Ni8Al4BiSb3 (Cm) | PET-OMat-S (machine-learned potential) | formation energy per atom: -0.27 eV per atom